Calculated properties

r2SCAN molecular dynamics predicts that one impact of a neutral 50 eV Ar atom on β-Si3N4 (0001) with surface densities of 6.0 F and 6.0 NH per square nanometre (normal incidence at 0 K, aimed 0.1 Å off the highest Si, the path missing an F 1.1 Å above the top by 0.93 Å and an Si 0.1 Å below the top by 0.10 Å) (remark: one trajectory, not a mean) has an energy of the most energetic N recoil in the target of 3.93 eV, an energy of the most energetic H recoil in the target of 0.72 eV and an energy of the most energetic F recoil in the target of 16.36 eV.